With r2SCAN+rVV10, we obtain for Ba2Cl6Zn [P21/c, no. 14] a V/N of 27 Å³/atom. With r²SCAN, we obtain for ScNi2IrB [P4/mmm] a V/N of 13 Å³/atom.